First-principles data

The reaction C6H6N* + H* → aniline at a full inhibitor layer of aniline (bound by aniline + NH2* → C6H6N* + NH3; 3.8 per nm²) on (001)-oriented monoclinic HfO2 with an aminated surface of 3.8 NH2 bridges and 3.8 OH bridges per nm² (A = 1.06 nm² per cell) was studied in transition-state theory on rev-vdW-DF2//r²SCAN+rVV10 (remark: r2SCAN+rVV10 missed its lab check on layers' densities and losses; the slab has a lower form), where its log10 of the net rate per site in s⁻¹, ignoring competing reactions (150 °C) equals 1.6, its log10 of the net rate per site in s⁻¹, ignoring competing reactions (250 °C) equals 4.7, its log10 of the net rate per site in s⁻¹, ignoring competing reactions (350 °C) equals 6.8 and its log10 of the net rate per site in s⁻¹, ignoring competing reactions (450 °C) equals 8.2.

Within transition-state theory on optB88-vdW//r²SCAN+rVV10, the reaction MoCl5 → MoCl5* (between the inhibitors) at a full inhibitor layer of 1-octanethiol (bound by OctSH → C8H17S* + ½ H2; 6.1 per nm²), less one molecule per cell, on bare W(110) surface (1.48 nm² supercell, gas pressure 10 Pa) (remark: not checked against measurements; from a constrained structure, not a true saddle; the adsorbed precursor is ionized, so this holds only at about one per cell; the inhibitors move aside, over an unknown barrier; the top may be a constrained point on the way into the layer; with estimated vibrations) is found to have a log10 of the net rate per site in s⁻¹, ignoring competing reactions (250 °C) of 2.9, a log10 of the net rate per site in s⁻¹, ignoring competing reactions (400 °C) of 2.0 and a log10 of the net rate per site in s⁻¹, ignoring competing reactions (550 °C) of 1.5.